Computed values

| Compound | Symmetry | Theory | Result |
|---|---|---|---|
| CsFeF4 | P4/nmm | DFT-HSE06 | max. abs. magnetic moment per Fe atom (within atomic spheres) 4.06 Bohr magnetons; max. abs. magnetic moment per F atom (within atomic spheres) 0.12 Bohr magnetons |
| Cd(VO)2(PO4)2 | #14 | DFT-HSE06 | max. abs. magnetic moment per V atom (within atomic spheres) 0.73 Bohr magnetons; max. abs. magnetic moment per O atom (within atomic spheres) 0.11 Bohr magnetons |
| PbCrSbO6 | #163 | DFT-HSE06 | max. abs. magnetic moment per Cr atom (within atomic spheres) 2.42 Bohr magnetons |
| NaTl2TiBr6 | #2 | DFT-HSE06 | max. abs. magnetic moment per Ti atom (within atomic spheres) 0.86 Bohr magnetons |
| NaBiMoReO8 | #82 | DFT-HSE06 | max. abs. magnetic moment per Re atom (within atomic spheres) 0.33 Bohr magnetons |
| La3Os2O10 | #12 | DFT-HSE06 | max. abs. magnetic moment per Os atom (within atomic spheres) 0.87 Bohr magnetons; max. abs. magnetic moment per O atom (within atomic spheres) 0.17 Bohr magnetons |
| CuPdSnS4 | #74 | DFT-HSE06 | max. abs. magnetic moment per Pd atom (within atomic spheres) 0.44 Bohr magnetons; max. abs. magnetic moment per S atom (within atomic spheres) 0.11 Bohr magnetons |
| LiMnTiF6 | #150 | DFT-HSE06 | max. abs. magnetic moment per Mn atom (within atomic spheres) 4.27 Bohr magnetons; max. abs. magnetic moment per Ti atom (within atomic spheres) 0.71 Bohr magnetons |
| RbGdFeO3 | #11 | DFT-HSE06 | max. abs. magnetic moment per Gd atom (within atomic spheres) 6.87 Bohr magnetons; max. abs. magnetic moment per Fe atom (within atomic spheres) 3.21 Bohr magnetons |
| FeTaMoO6 | #102 | DFT-HSE06 | max. abs. magnetic moment per Fe atom (within atomic spheres) 3.40 Bohr magnetons; max. abs. magnetic moment per Mo atom (within atomic spheres) 0.54 Bohr magnetons |
| SnMoF5 | #15 | DFT-HSE06 | max. abs. magnetic moment per Mo atom (within atomic spheres) 1.74 Bohr magnetons |
| CaNi(SeO4)2 | #148 | DFT-HSE06 | max. abs. magnetic moment per Ni atom (within atomic spheres) 1.75 Bohr magnetons |